V (110)/1L α-In₂Se₃ (tetrahedral In down) / r2SCAN+rVV10 with HSE06 band edges (remark: the sheet didn't stay whole; this method failed a lab check: a barrier's change between two contacts, against spectra) / n-type Schottky barrier 0.604 eV / p-type Schottky barrier 0.933 eV
hexagonal TiB₂ (101̄1) on an orthorhombic GeS (100) substrate / r2SCAN+rVV10 (remark: this method failed a lab check: work of separation) / work of interfacial separation 1.27 J/m2
C49 ZrSi₂ (010) on an orthorhombic OsAs₂ (010) substrate / r2SCAN+rVV10 (remark: this method failed a lab check: work of separation) / work of interfacial separation 2.50 J/m2
tetragonal CdAs₂ (100) on a trigonal Ge₂As₂Te₅ (0001) substrate / r2SCAN+rVV10 / work of interfacial separation 0.36 J/m2 / shortest interatomic distance across the interface 2.86 Å / interface dipole barrier -0.02 eV
amorphous HfO₂/crystalline CdZr interface / r2SCAN with HSE06 band edges (remark: a learned potential made the glass; doubtful) / p-type Schottky barrier 4.373 eV
I4mm Pb2ZrTiO6(110) [perovskite (100)] on Fm-3m NaCl(110) / r2SCAN+rVV10 with HSE06 band edges / VBM of Pb₂ZrTiO₆ relative to NaCl 1.53 eV
Mo₃Os contact on F-terminated diamond (110) / r2SCAN / interfacial energy -1.34 J/m2
Cu₃Au (111) on top of LaAlO₃ (112̄0) / r2SCAN+rVV10 / interfacial distance 1.99 Å
film of tetragonal ZrSiSe (001) on tetragonal CdZnTe₂ (100) [zincblende (110)] / r2SCAN+rVV10 with HSE06 band edges (remark: this method failed a lab check: a barrier's change between two metals on one substrate) / n-type Schottky barrier 1.06 eV / p-type Schottky barrier 0.47 eV
AuIn2 on Si(001) / r2SCAN with HSE06 band edges (remark: this method failed its lab check) / n-type Schottky barrier 0.67 eV / p-type Schottky barrier 0.45 eV
orthorhombic IrSi (101) on an orthorhombic SnS (100) substrate / r2SCAN+rVV10 / shortest interatomic distance across the interface 2.28 Å / interface dipole barrier 1.02 eV
orthorhombic Bi₂S₃ (100) on a tetragonal CdSnP₂ (110) substrate / r2SCAN+rVV10 / work of interfacial separation 0.60 J/m2 / shortest interatomic distance across the interface 2.13 Å / interface dipole barrier -0.73 eV
film of orthorhombic NiGe (001) on cubic BaO (100) / r2SCAN+rVV10 with HSE06 band edges (remark: this method failed a lab check: a barrier's change between two metals on one substrate) / n-type Schottky barrier 0.85 eV / p-type Schottky barrier 2.38 eV
monoclinic CuAl (001) on an orthorhombic CoGe₂ (111) substrate / r2SCAN+rVV10 / work of interfacial separation 2.98 J/m2 / shortest interatomic distance across the interface 2.45 Å / work function of CuAl minus that of CoGe₂ -0.20 eV
scandium replacing titanium at the interface of C54 TiSi₂(311) on Si(111), 0.43×10¹⁴ atoms/cm² / r2SCAN (remark: the contact is strongly strained; an idealized interface; this method failed its lab check) / segregation energy from bulk C54-TiSi₂ -0.62 eV
amorphous Ge₀.₁Si₀.₉O₂/Si heterojunction / dielectric-dependent PBE0 (remark: a learned potential made the glass; this method failed its lab check) / calculated dielectric film band gap (Eg) 9.244 eV
GdB2 on c-BN(001) / r2SCAN with HSE06 band edges (remark: this method failed its lab check; 4f levels left out) / n-type Schottky barrier 2.86 eV / p-type Schottky barrier 2.92 eV
NiP on GaP(110) / r2SCAN / interfacial energy 1.22 J/m2
cubic GaP (100) on a cubic ZnS (100) substrate, fit 2 / r2SCAN+rVV10 with dielectric-dependent hybrid r2SCAN band edges / VBM of GaP relative to ZnS 0.95 eV; vs expt.: the interface of ZnS with GaP: valence band offset = 0.83 eV (GaP's edge is the higher)
tetragonal Si₃Ge (112) [diamond structure (110)] on a cubic CuBr (110) substrate / r2SCAN+rVV10 with HSE06 band edges (remark: this method missed its lab check) / VBM of Si₃Ge relative to CuBr 0.63 eV / CBM of Si₃Ge relative to CuBr -0.73 eV
SiO₂ (100) (I4̄2d) on a rhombohedral GeTe (112̄0) substrate / r2SCAN+rVV10 with HSE06 band edges / VBM of SiO₂ relative to GeTe -4.73 eV / CBM of SiO₂ relative to GeTe 2.39 eV
cubic GaAs (110) on a cubic ZrO₂ (110) substrate / r2SCAN+rVV10 with HSE06 band edges / VBM of GaAs relative to ZrO₂ 2.70 eV / CBM of GaAs relative to ZrO₂ -0.99 eV
TaN contact on InAlAs₂ (110) / r2SCAN with HSE06 band edges (remark: this method failed a lab check: a barrier's change between two contacts on one III–V crystal; this method failed a lab check: a barrier's change between two nitrides or other such compounds on Si or Ge) / n-type Schottky barrier 0.81 eV / p-type Schottky barrier 0.55 eV
MoRh3 on GaN(0001) / r2SCAN with HSE06 band edges (remark: this method failed its lab check) / n-type Schottky barrier 1.56 eV / p-type Schottky barrier 1.60 eV
rhombohedral PdCoO₂ (011̄2) on a rhombohedral NiS (112̄0) substrate / r2SCAN+rVV10 / work of interfacial separation 1.27 J/m2 / shortest interatomic distance across the interface 1.96 Å / work function of PdCoO₂ minus that of NiS -0.43 eV
Au₂Bi contact on ZnO (0001̄) / r2SCAN with HSE06 band edges (remark: this method failed its lab check) / n-type Schottky barrier 0.17 eV / p-type Schottky barrier 2.33 eV
tetragonal Y₂BiO₂ (101) on a hexagonal InN (101̄0) substrate / r2SCAN+rVV10 / shortest interatomic distance across the interface 2.20 Å / interface dipole barrier -2.14 eV
cubic ZnFe₂O₄ (100) on a tetragonal AlGaAs₂ (100) [zincblende (110)] substrate / r2SCAN+rVV10 with HSE06 band edges / VBM of ZnFe₂O₄ relative to AlGaAs₂ -1.21 eV / CBM of ZnFe₂O₄ relative to AlGaAs₂ -0.07 eV
trigonal La₂O₃ (0001) on a tetragonal BaTiO₃ (100) substrate / r2SCAN+rVV10 with HSE06 band edges / VBM of La₂O₃ relative to BaTiO₃ 0.18 eV / CBM of La₂O₃ relative to BaTiO₃ 2.17 eV
Fm-3m TiN(100) on I4/mmm Ba4As2O(001) / r2SCAN+rVV10 / shortest interatomic distance across the interface 2.61 Å / interface dipole barrier 0.83 eV
full-Heusler Co₂FeSi (110) on a cubic SrTiO₃ (110) substrate / r2SCAN+rVV10 / shortest interatomic distance across the interface 1.89 Å / interface dipole barrier 0.92 eV
ScB₂ contact on AlN (101̄0) / r2SCAN with HSE06 band edges (remark: this method failed its lab check) / n-type Schottky barrier 1.73 eV / p-type Schottky barrier 3.88 eV